[r2SCAN+rVV10] Ru2Ge3 [#116]: ΔHf = -0.34 eV per atom